DFT results

C28H16Cu2FeN12 [P-1] was studied in DFT-HSE06, where its theoretical energy band gap equals 2.72 eV.